At the r2SCAN+rVV10 level, antiperovskite Ca3TlN (110) shows a work function of 2.52 eV.

At the r2SCAN level, GaIr2O6 (space group P321, trigonal) shows a rigidity modulus of 114 GPa and a Young's modulus E of 297 GPa.

At the r2SCAN level, Ti3Te4 (space group C2/m, monoclinic) shows a magnetic moment of 0.13 μB/atom.

At the r2SCAN level, G-phase Nb6Co16Ge7 shows a magnetic moment of 0.00 μB/atom.